First-principles data

Crystal & Symmetry & Case & Theory & Electron affinity [eV] \\
\hline
GeAsSe & - & two-dimensional structure & DFT (PBEsol) & 3.96 \\
Mg2Si & Fm-3m & (110) surface, 11.2 Å film & r²SCAN+D3(BJ) & 3.48 \\
Na5LiC6 & Imm2 & (010) surface plane, 6.1 Å film & DFT (PBEsol) & 1.22 \\
K2S (potassium sulfide) & Fm-3m & (111) surface plane, 17.2 Å film & PW91 & 1.22 \\